Calculated properties

compound & space group & functional & remark & result & experiment \\
\hline
Sc(NH$_3$)Cl$_3$ & P$\bar{1}$ & r²SCAN and r²SCAN+rVV10 & - & optical permittivity ε$_{opt}$ 2.97; ε$_{ion}$ 2.74; real part of the refractive index 1.72; birefringence 0.096; sub-bandgap reflectance 0.071; electronic polarizability α$_e$ 12.5 Å³ per formula unit & - \\
VSbSe$_4$ & C2/m & HSE06 & - & optical permittivity ε$_{opt}$ 12.5; real part of the refractive index 3.54; birefringence 1.171; sub-bandgap reflectance 0.313; electronic polarizability α$_e$ 27.7 Å³ per formula unit & - \\
MgSe$_2$O$_5$ & Pbcn & HSE06 & - & optical permittivity ε$_{opt}$ 3.32; real part of the refractive index 1.82; birefringence 0.027; sub-bandgap reflectance 0.085; electronic polarizability α$_e$ 11.2 Å³ per formula unit & - \\
barylite-1O (BaBe$_2$Si$_2$O$_7$) & - & r2SCAN & - & optical permittivity ε$_{opt}$ 2.90; ε$_{ion}$ 6.27; real part of the refractive index 1.70; birefringence 0.011; sub-bandgap reflectance 0.068; electronic polarizability α$_e$ 12.4 Å³ per formula unit & BaBe2Si2O7 (barylite): size of the birefringence = 0.013 (single crystal); BaBe2Si2O7 (barylite, orthorhombic): refractive index = 1.7 (at 589 nm, single value) \\
Ba$_2$OTe & P4/nmm & r²SCAN and r²SCAN+rVV10 & - & optical permittivity ε$_{opt}$ 4.88; ε$_{ion}$ 10.0; real part of the refractive index 2.21; birefringence 0.074; sub-bandgap reflectance 0.142; electronic polarizability α$_e$ 17.1 Å³ per formula unit & - \\
double perovskite Sr$_2$InReO$_6$ & - & HSE06 & - & optical permittivity ε$_{opt}$ 4.52; real part of the refractive index 2.13; birefringence 0.044; sub-bandgap reflectance 0.130; electronic polarizability α$_e$ 17.0 Å³ per formula unit & - \\
AgInGeSe$_4$ & I$\bar{4}$ & r²SCAN and r²SCAN+rVV10 & - & optical permittivity ε$_{opt}$ 7.09; ε$_{ion}$ 2.94; real part of the refractive index 2.66; birefringence 0.023; sub-bandgap reflectance 0.206; electronic polarizability α$_e$ 30.6 Å³ per formula unit & - \\
NaPO$_3$NH$_3$ & P6$_3$ & HSE06 & - & optical permittivity ε$_{opt}$ 2.36; real part of the refractive index 1.54; birefringence 0.036; sub-bandgap reflectance 0.045; electronic polarizability α$_e$ 6.38 Å³ per formula unit & - \\
cubic Cs2KBiF6 & Fm-3m & r2SCAN & has imaginary modes & optical permittivity ε$_{opt}$ 2.29; real part of the refractive index 1.51; birefringence 0.000; sub-bandgap reflectance 0.042; electronic polarizability α$_e$ 15.9 Å³ per formula unit; frequency of the highest polar LO mode 400 cm⁻¹ & - \\
KSi & I4$_1$/acd & HSE06 & - & optical permittivity ε$_{opt}$ 6.09; real part of the refractive index 2.47; birefringence 0.018; sub-bandgap reflectance 0.179; electronic polarizability α$_e$ 9.05 Å³ per formula unit & - \\
NaPdPS$_4$ & I4/mcm & HSE06 & - & optical permittivity ε$_{opt}$ 4.79; real part of the refractive index 2.19; birefringence 0.755; sub-bandgap reflectance 0.139; electronic polarizability α$_e$ 22.3 Å³ per formula unit & - \\
Mg3MnO4 & I4/mmm & r²SCAN+U and HSE06 & - & optical permittivity ε$_{opt}$ 3.40; ε$_{ion}$ 9.02; real part of the refractive index 1.84; birefringence 0.027; sub-bandgap reflectance 0.088; electronic polarizability α$_e$ 8.32 Å³ per formula unit & - \\
CdSc$_2$S$_4$ thiospinel & - & HSE06 & - & optical permittivity ε$_{opt}$ 5.91; real part of the refractive index 2.43; birefringence 0.000; sub-bandgap reflectance 0.174; electronic polarizability α$_e$ 23.2 Å³ per formula unit & - \\
Ba2PrRuO6 & Fm-3m & HSE06 & - & optical permittivity ε$_{opt}$ 5.01; real part of the refractive index 2.24; birefringence 0.000; sub-bandgap reflectance 0.146; electronic polarizability α$_e$ 21.4 Å³ per formula unit & - \\
KNaSiF$_6$ & Pnma & HSE06 & - & optical permittivity ε$_{opt}$ 1.79; real part of the refractive index 1.34; birefringence 0.004; sub-bandgap reflectance 0.021; electronic polarizability α$_e$ 6.04 Å³ per formula unit & - \\
Sr2ZrO4 & Pbam & HSE06 & - & optical permittivity ε$_{opt}$ 3.61; real part of the refractive index 1.90; birefringence 0.078; sub-bandgap reflectance 0.096; electronic polarizability α$_e$ 11.6 Å³ per formula unit & - \\